DFT results

Task: estimate the HSE06 on r2SCAN+rVV10 geometries result for wurtzite GaN with 33.3% Sc on the cation sublattice (biaxially strained (-1%) (0001) film, single Ga32Sc16N48 SQS, coherent polarization reversal through the layered hexagonal phase) (remark: not checked against measurements).
Answer: switching barrier 387.6 meV per formula unit